Simulation summary

r2SCAN meta-GGA gives a Zn atom (bonded to 4 O; 2.77 Å from the defect) at interstitial H (charge -1; as a hydroxyl; nearest metals Zn at 2.3 Å, Zn at 2.5 Å, Zn at 2.8 Å, Zn at 3.0 Å and Zn at 3.4 Å) in amorphous Ga-Zn oxide (Ga:Zn = 1:5) (remark: such values missed their lab check; a learned potential made the glass; metals trap two of the electrons, and in HSE06 such forms are almost never as stable as charge +1; includes a lasting rearrangement of the glass) a quadrupole coupling C_Q of ⁶⁷Zn of 24.4 MHz and a field-gradient asymmetry η of 0.86.
r2SCAN meta-GGA predicts that a Zn atom (neighbours O at 1.91, 1.93 and 2.02 Å; H at 1.71 Å; nearest metal Zn at 2.72 Å; 1.71 Å from the defect) at interstitial H (charge -1; as H on metal; nearest metals Zn at 1.7 Å, In at 1.9 Å, Zn at 2.7 Å, Zn at 2.8 Å and Zn at 3.0 Å) in indium zinc oxide (amorphous, 1 In per 5 Zn) (remark: such values missed their lab check; a learned potential made the glass; usually not the lowest form at this charge; includes a lasting rearrangement of the glass) has a quadrupole coupling C_Q of ⁶⁷Zn of -22.5 MHz and a field-gradient asymmetry η of 0.65.